Computed values

Formula; System; Functional; Remark; log10 k_fwd (k_fwd in s⁻¹, adsorbed reactant) at 250 °C
TiN(100) (clean surface); "reaction Ru(EtCp)(NC4H4) → C11H12NRu* + H* (by C-H scission, with the H going to the surface's N; Ru(EtCp)(NC4H4) = (ethylcyclopentadienyl)(pyrrolyl)ruthenium), 1.16 nm² cell, gas at 10 Pa"; transition-state theory on optB88-vdW//r²SCAN+rVV10; "r2SCAN+rVV10 missed its lab check on sticking probabilities; a lower, reacted state exists; crowded by its periodic images; with estimated vibrations"; 4.2